Simulation summary

* AlBNP [P-6m2], neutral boron-on-phosphorus antisite defect (B(P)), 48-atom supercell, referenced to the pure elements: RPBE (remark: doubtful: it includes the strain energy of another functional's geometry) defect formation energy 1.63 eV